Task: estimate the DFT (r2SCAN) result for CaBeO2 (#122).
Answer: density 3.33 g/cm³, energy above competing phases 187 meV/atom and cohesive energy 5.80 eV/atom